Calculated properties

1. BiSb3Te3S3 (Cm): r2SCAN + spin-orbit coupling spin-splitting energy ΔE (VB) 15 meV, valence-band linear Rashba/Dresselhaus spin-splitting coefficient 0.58 eV Å, spin-orbit-induced spin splitting in the conduction band 0.00 meV, conduction band spin splitting parameter αc 0.44 eV Å
2. Gd4CoAt5 (P-1): r2SCAN+rVV10 shortest Gd–Co bond length 2.54 angstrom, shortest Gd–At bond length 3.23 angstrom
3. Sr3B2Se6 (C2/c): r2SCAN+rVV10 E above hull 16 meV/atom, cohesive energy 4.53 eV/atom, calculated density 4.39 g/cm3
4. ScZr2Pt9 (P4/mmm): r2SCAN EFG tensor eigenvalue Vzz for Sc 0.19 ×10²¹ V/m², scandium electric field gradient (EFG) asymmetry parameter 0.00, size of the Sc NMR quadrupolar coupling CQ 1.00 MHz, highest nuclear quadrupole resonance frequency of scandium 0.215 MHz
5. C10H10Cl2N2 (C2/c): r2SCAN+rVV10 Bader volume averaged over C sites 10.2 Å³, Bader volume averaged over H sites 4.7 Å³, Bader volume averaged over N sites 12.7 Å³, Bader volume averaged over Cl sites 32.8 Å³
6. CaLa6Zn2 (C2/m): r2SCAN unscreened plasma frequency 2.55 eV, √⟨v_F²⟩ 3.02 ×10⁵ m/s, ρ·λ 24.7 ×10⁻¹⁶ Ω m², lowest free-carrier plasma energy 2.21 eV, maximum plasma energy ħω_p 2.76 eV, resistivity × MFP along the best axis 21.8 ×10⁻¹⁶ Ω m²
7. Ca2Ni4SbAs3 (P-4m2): r2SCAN shortest Ni–As bond length 2.33 angstrom, shortest Ni–Sb bond length 2.48 angstrom, shortest Ca–Ni bond length 3.10 angstrom
8. LiTaO3 (Pnma): r2SCAN shifted to the HSE06 gap refractive index n along [100] at λ = 589 nm 2.26, real part of the refractive index for E ∥ b at 589 nm 1.98, refractive index nc at 589 nm 2.15; vs expt.: LiTaO3 (R3c): refractive index = 2.18 (single crystal, at 630 nm, in the basal plane); LiTaO3 (point group 3m, R3c): refractive index = 2.18 (along c, 303 K)
9. RbAmO2 (P63/mmc): r2SCAN net magnetization 0.95 T, spin polarization ratio at the Fermi level 100 %
10. Rb3SbCl6 (P21/c): r2SCAN+rVV10 shortest Sb–Cl bond length 2.65 angstrom, shortest Rb–Cl bond length 3.15 angstrom
11. Ra3V2S8 (R-3m): r2SCAN+rVV10 shortest V–S bond length 2.13 angstrom, shortest Ra–S bond length 3.17 angstrom
12. FeNi5 (C2/m): r2SCAN unscreened plasma frequency 6.41 eV, √⟨v_F²⟩ 4.41 ×10⁵ m/s, ρ·λ 7.00 ×10⁻¹⁶ Ω m², lowest free-carrier plasma energy 5.80 eV, maximum plasma energy ħω_p 7.15 eV, resistivity × MFP along the best axis 4.95 ×10⁻¹⁶ Ω m²
13. Fe7Pt (Im-3m): r2SCAN volume 12 Å³/atom
14. Cs3NbBr7 (Cm): r2SCAN+rVV10 volume 39 Å³/atom
15. AgZn3 (Imm2): r2SCAN unscreened plasma frequency 8.85 eV, √⟨v_F²⟩ 14.6 ×10⁵ m/s, ρ·λ 9.42 ×10⁻¹⁶ Ω m², lowest free-carrier plasma energy 8.67 eV, maximum plasma energy ħω_p 9.06 eV, resistivity × MFP along the best axis 9.10 ×10⁻¹⁶ Ω m²
16. Ac3Al2CrO9 (P-3m1): r2SCAN+U computed E_gap 3.5 eV